Q: What does r²SCAN give for a CrRh$_{3}$(100) slab (I4/mmm) (thickness t = 7.5 Å)?
A: The density of states N(E) averaged over approximately E$_{F}$ ± 0.2 eV is 1.283 states/eV per atom, the spin polarisation near the Fermi level is 31.44 % and the maximum local spin moment is 3.399 μB.

Q: What does HSE give for a CuAl$_{5}$(101) slab (P4/mmm) (thickness t = 8.2 Å)?
A: The density of states N(E) averaged over approximately E$_{F}$ ± 0.2 eV is 0.356 states/eV per atom.

Q: What does GGA-PBEsol give for ZrTaAg (P4/nmm)?
A: The density of states N(E) averaged over approximately E$_{F}$ ± 0.2 eV is 0.886 states/eV per atom, the Hill shear modulus is 53.05 GPa, the E$_{VRH}$ is 141.7 GPa, the elastic modulus C$_{11}$ is 194.8 GPa, the elastic modulus C$_{12}$ is 116.4 GPa and the elastic modulus C$_{13}$ is 121.4 GPa.

Q: What does MS1 give for VP$_{4}$ (C2/c)?
A: The density of states N(E) averaged over approximately E$_{F}$ ± 0.2 eV is 0.463 states/eV per atom.

Task: estimate the r²SCAN-L result for a TaRh(100) slab (Pmma) (thickness t = 20.4 Å).
Answer: density of states N(E) averaged over approximately E$_{F}$ ± 0.2 eV 0.735 states/eV per atom

Task: estimate the HSE result for the (110) surface of Ta3W2Ru (P4/mmm) (9.0 Å film).
Answer: density of states N(E) averaged over approximately E$_{F}$ ± 0.2 eV 0.572 states/eV per atom

Q: What does HSE give for the (010) surface of PtSbSe (Pmn21) (5.2 Å film) (remark: doubtful)?
A: The density of states N(E) averaged over approximately E$_{F}$ ± 0.2 eV is 0.332 states/eV per atom.

Task: estimate the r²SCAN result for the (110) surface of Hf3CuC (Cmcm) (12.6 Å film).
Answer: density of states N(E) averaged over approximately E$_{F}$ ± 0.2 eV 0.572 states/eV per atom